We ran r2SCAN+rVV10 on the reaction C5H7O2* + H2 → Hacac + H* at a full inhibitor layer of acetylacetone (enol) (bound by Hacac + OH* → C5H7O2* + H2O; 2.8 per nm²) on Cu2O(100) with 5.6 bridging OH per nm² (a model of copper's native oxide) (1.43 nm² cell) (remark: this method missed its lab check on layers' densities and losses) and found that its reaction energy to the adsorbed products, relative to the separated reactants is -0.19 eV, its ΔEr for non-interacting reactants going to non-interacting products is 0.47 eV and its product desorption energy is 0.66 eV.
We ran RPBE//rev-vdW-DF2 on SiH3Cl(ads) → SiH2Cl(ads) + H(ads) on TiSi2(111) (C54 phase, Si termination, Si precoverage 8.8 nm⁻²) (slab area 1.36 × 10⁻¹⁴ cm² per cell) (remark: not checked against measurements) and found that its ΔEr (each adsorbed species calculated separately) is -0.49 eV.
We ran optB88-vdW//r2SCAN+rVV10 on the reaction Ru(EtCp)2 → C14H17Ru* + H* (by C-H scission, on the surface's metal atoms; Ru(EtCp)2 = bis(ethylcyclopentadienyl)ruthenium) at a full inhibitor layer of N,N-dimethylaniline (bound by PhNMe2 → C8H10N* + ½ H2; 2.2 per nm²), less one molecule per cell, on clean (100) surface of TiN (1.78 nm² of surface per supercell) (remark: not checked against measurements; its electronic state is in doubt) and found that its reaction energy to the adsorbed products, relative to the separated reactants is 0.45 eV.
When the reaction SiI* + H* → HI* + Si* on Si-terminated IrSi(011) (axes b < a < c) is calculated with RPBE//rev-vdW-DF2 (remark: not checked against measurements; an adsorbate has partly split), the ΔEr (each adsorbed species calculated separately) is 1.12 eV.
We ran rev-vdW-DF2 on CH3* → CH2* + H* on W(110) (remark: not checked against measurements) and found that its ΔEr (each adsorbed species calculated separately) is -0.43 eV.
We ran ωB97M-V//r2SCAN+rVV10 on the reaction O-H* + HfCl4 → O-HfCl3* + HCl at a full inhibitor layer of butylamine (bound by BuNH2 + OH* → C4H10N* + H2O; 4.2 per nm²) on non-crystalline HfO2 with 6.7 surface OH groups per square nanometer (1.19 nm² of surface per supercell) (remark: not checked against measurements; one patch of a glass that a learned potential made) and found that its ΔEr for non-interacting reactants going to non-interacting products is -0.66 eV.
We ran HSE06-D3(BJ)//r2SCAN+rVV10 with a ωB97M-V cluster correction on the etch step (*O)SiF3 + HCl(g) + H2O(g) → *OH + H2O(g) + SiClF3(g) (HCl breaking the last Si-O back bond, with H2O as the proton's relay; once the site has reacted with 1 HF) on low-quartz SiO2 (0001) surface covered with geminal silanols at 9.7 OH groups per nm² (simulation box with 1.44 nm² in-plane area) (remark: not checked against measurements) and found that its ΣE(isolated products) − ΣE(isolated reactants) is 0.77 eV and its E(adsorbed products) − E(separated reactants) is -0.53 eV.
We ran r2SCAN+rVV10//rev-vdW-DF2 on CH3C(CH3)N* → CH3C(CH2)N* + H* on Mo(321) (remark: not checked against measurements) and found that its ΔEr (each adsorbed species calculated separately) is -0.88 eV.
We ran optB88-vdW//rev-vdW-DF2 on the reaction Al(acac)(CH3)* → Al(CH3)* + acac* on Ru(10-15) (acac: acetylacetonate) (remark: this method puts whole depositions too far uphill) and found that its ΔEr (each adsorbed species calculated separately) is 0.08 eV.
We ran r2SCAN+rVV10//rev-vdW-DF2 on the reaction (Cp)* → cyclo[CCHCHCHCH]* + H* on Si-terminated NbSi2(10-12) (remark: not checked against measurements; the surface itself rearranges) and found that its ΔEr (each adsorbed species calculated separately) is -0.63 eV.
We ran optB88-vdW//r2SCAN+rVV10 on the reaction Ru(EtCp)2 → C14H17Ru* + H* (by C-H scission, and then H2O leaves to the gas; Ru(EtCp)2 = bis(ethylcyclopentadienyl)ruthenium) at a full inhibitor layer of acetylacetone (enol) (bound by Hacac + OH* → C5H7O2* + H2O; 2.8 per nm²), less one molecule per cell, on native oxide of Co metal (wurtzite CoO(0001) model, 5.7 bridging OH groups per nm²) (1.40 nm² of surface per supercell) (remark: not checked against measurements; this method nearly closes the oxide's gap) and found that its reaction energy to the adsorbed products, relative to the separated reactants is 0.06 eV and its ΔEr for non-interacting reactants going to non-interacting products is 0.81 eV.
When the reaction SnH4(g) + H* → SnH3* + H2(g) (exchange with a surface group; the two bonds swap partners) at a surface Ge atom on H-covered Ge(110) (slab model with a 1.36 nm² lateral cell) is calculated with RPBE//r2SCAN+rVV10 (remark: not checked against measurements; other bonds change too; the product isn't quite the equation's), the energy change on going from the separated reactants to the separated products is 0.48 eV, the reaction energy to the adsorbed product state, referenced to the separated reactants, before desorption is 0.51 eV and the E_des of the gaseous product is -0.03 eV.
When the reaction La-O + HF → La-F + H-O of one molecule with one La-O bond in LaAlO3 in the amorphous state (site: one bond selected for low TS energy, length: 2.53 Å, attacked La neighbours: 6 O, leaving O neighbours: 1 Al + 3 La, angles to the bond at O: 96°, 98°, 174°) is calculated with r2SCAN on r2SCAN+rVV10 geometries (remark: the same calculation in r2SCAN+rVV10 missed its lab check on reaction energies; a learned potential made the glass; other bonds change too; the search is unsure in glasses with a metal; the molecule falls apart with no barrier; the attacked bond doesn't fully break), the E(product) − E(empty glass) − E(free molecule) is -1.89 eV.
When the reaction O-H* + MoO2Cl2 → O-MoO2Cl* + HCl at a full inhibitor layer of (dimethylamino)trimethylsilane (bound by SiMe3(NMe2) + H* → SiC3H9* + C2H7N; 3.0 per nm²) on hydroxylated monoclinic ZrO2(-111), with 4.5 bridging OH per nm² (1.33 nm² cell) is calculated with optB88-vdW//r2SCAN+rVV10 (remark: not checked against measurements), the ΔEr for non-interacting reactants going to non-interacting products is 0.44 eV.
We ran rev-vdW-DF2//r2SCAN+rVV10 on the reaction Mo(MeCp)(CO)2(NO) → Mo(MeCp)(CO)2* + NO* (Mo(MeCp)(CO)2(NO) = dicarbonyl(methylcyclopentadienyl)(nitrosyl)molybdenum) on clean Co(0001) (0.84 nm² of surface per supercell) (remark: not checked against measurements; other bonds change too) and found that its reaction energy to the adsorbed products, relative to the separated reactants is -3.26 eV.
We ran r2SCAN+rVV10//rev-vdW-DF2 on the reaction CH3CH(CH2)OH* → CH2CH(CH2)OH* + H* on Ir(111) (remark: not checked against measurements) and found that its ΔEr (each adsorbed species calculated separately) is -0.45 eV.